Calculated properties

DFT-r2SCAN run on Ba8MgHf12O32 [P1], no spin finished: mean atomic volume = 16.3 A^3/atom
r2SCAN+U run on SrW2O6 [C2/m] finished: mean atomic volume = 14.4 A^3/atom